{"formula": "Pb₂STe", "sg": "R3̄m, rhombohedral", "xc": "GGA-PBEsol", "Voigt–Reuss–Hill shear modulus [GPa]": 29.31, "polycrystalline Young's modulus (Hill) [GPa]": 74.01, "ΔE relative to P4/mmm [meV/atom]": -69.04, "Hill-averaged Poisson ratio": 0.263, "polycrystalline longitudinal sound velocity [km/s]": 3.337, "isotropic aggregate VS [km/s]": 1.894}